First-principles data

Calculations on tetragonal LaRuCoAs2 (I-4m2) with DFT-r2SCAN yield a volume of 18.4 Å³ per atom.

Calculations on orthorhombic Ag2SnSTe2 (Cmc21) with optPBE-vdW yield a shear modulus (Hill average) of 10.12 GPa, a Young's modulus (Hill average) of 27.84 GPa, a highest zone-centre vibration of the computed cell of 254.4 cm⁻¹, a Poisson's ratio (Hill average) of 0.376, a longitudinal speed of sound in a polycrystal of 3.049 km/s and a transverse speed of sound in a polycrystal of 1.359 km/s.